Computed values

r2SCAN+rVV10 run on Bi2O2Te(101) (I4/mmm)/RbHoS2(11-20) (R-3m) finished: interfacial dipole energy = -0.35 eV
r²SCAN run on GaAuMg3 (space group C2/m) finished: V_zz(Au) = 9.14 ×10²¹ V/m², asymmetry parameter of the electric field gradient at Au = 0.92, Au quadrupolar coupling constant C_Q (absolute value) = 121 MHz, highest Au NQR frequency = 68.4 MHz
r²SCAN run on Al3Au6Eu2 (space group R-3c) finished: V_zz(Au) = 19.8 ×10²¹ V/m², asymmetry parameter of the electric field gradient at Au = 0.66
r2SCAN with spin–orbit coupling run on FeMo3Ta4 (space group Pmmm) finished: magnetocrystalline anisotropy constant = 0.32 MJ/m³, magnetocrystalline anisotropy energy = 0.26 meV per magnetic atom
r2SCAN with spin–orbit coupling run on Sn5Se7 (space group C2/m), electrons as charge carriers (remark: The undoped crystal's own electrons and holes change the coefficient by 10 μV/K or more up to 10²¹ per cm³ at 300 K, up to 10²¹ at 600 K and up to 10²¹ at 900 K, and the second set's often at heavier doping and lower temperature too. Those values, of which some even have their sign reversed, hang on the overlap, and on giving electrons and holes the same relaxation time. r2SCAN can close a real gap. HSE06 gives these bands no gap) finished: thermoelectric power at 900 K and a carrier density of 1e+18 cm⁻³ = 3 uV/K, thermoelectric power at 900 K and a carrier density of 1e+19 cm⁻³ = 3 uV/K, thermoelectric power at 900 K and a carrier density of 1e+20 cm⁻³ = 0 uV/K
r²SCAN run on ordered SrPtGa0.5Al0.5 (space group Ibam) finished: V_zz(Pt) = 6.26 ×10²¹ V/m², asymmetry parameter of the electric field gradient at Pt = 0.11
r²SCAN run on Ta3W electrode on SiO2 (remark: a learned potential made the glass) finished: ideal work of separation with unrelaxed surfaces = 2.547 J m⁻²
HSE run on a-Se0.76Si0.16Sb0.08 (remark: a learned potential made the glass; the network and its density may be an artifact of the potential) finished: calculated electronic gap not counting tail states = 2.372 eV
HSE06 with spin–orbit coupling run on ordered W0.75Mo0.25Se1.5S0.5 (space group P3m1), electrons as charge carriers finished: peak thermoelectric power factor per relaxation time at 900 K for a thermopower magnitude of 100 μV/K or more = 12 ×10¹⁰ W/(m K² s)
r2SCAN with HSE06 band edges run on LuSeO3F (space group P21/m), native fluorine interstitial (F_i), in the growth limit that most favours this defect finished: energy of defect formation with the Fermi level at the gap centre = 0.16 eV
r2SCAN+rVV10 run on C15H13HgNOS2 (space group Cc) finished: Hg quadrupolar coupling constant C_Q (absolute value) = 765 MHz, highest Hg NQR frequency = 388 MHz
r2SCAN with spin–orbit coupling run on VNiTe2 (space group Pmna) finished: V orbital moment for magnetization along the a axis = -0.004 μB
r²SCAN run on GdNb2O6 (space group P-1) finished: electron effective mass along a direction 22° from [10−1] = 5.8 m₀, m_e* (19° from [100]) = 8.3 m₀, electron effective mass m* along a direction tilted 25° from the reciprocal axis b* = 10 m₀
r2SCAN+rVV10 run on Cs8Br3Cl4 (space group C2/m) finished: cell volume per atom = 47.4 Å^3/atom
r2SCAN with spin–orbit coupling run on MnCaKCl6 (space group C2/c) finished: μ_orb of Mn (spins ∥ [1 0 0.72]) = 0.005 μB
r²SCAN run on Sr2OsH6 (space group Fm-3m), at 300 K finished: median free path of the heat carriers = 43 nm, median τ of heat-carrying phonons = 19 ps